Simulation summary

With DFT-r2SCAN, we obtain for tetragonal AlNi9Mn2 in P4/mmm an imaginary part of the dielectric constant due to interband transitions at 0.5 eV of 40, an imaginary part of the dielectric constant due to interband transitions at 0.75 eV of 39, an imaginary part of the dielectric constant due to interband transitions at 1 eV of 32, an imaginary part of the dielectric constant due to interband transitions at 1.25 eV of 32, an imaginary part of the dielectric constant due to interband transitions at 1.5 eV of 24 and an imaginary part of the dielectric constant due to interband transitions at 2 eV of 31.
With r²SCAN+rVV10, we obtain for La4AuTeSe2 in P2/m a magnetic moment per atom of 0.04 μB/atom.
Calculations on orthorhombic In4Rh2CaBa in Amm2 with DFT-r2SCAN yield a 44 component of the elastic stiffness tensor in Voigt notation of 25.9 GPa, a 55 component of the elastic stiffness tensor in Voigt notation of 31.3 GPa and a 66 component of the elastic stiffness tensor in Voigt notation of 53.7 GPa.
With DFT-r2SCAN, we obtain for LiScPtAl in F-43m an imaginary part of the dielectric constant due to interband transitions at 3 eV of 15 and an imaginary part of the dielectric constant due to interband transitions at 5 eV of 4.4.